Computed values

When K2NaSb (space group #194) is calculated with r2SCAN, the volume per atom is 37.6 Å3/atom.